Simulation summary

orthorhombic TaNbCo₄B₄ [Cmmm]; RPA@r²SCAN; formation energy referenced to the I4/mmm phases of NbCo₂B₂ and TaCo₂B₂ 1.323 meV/atom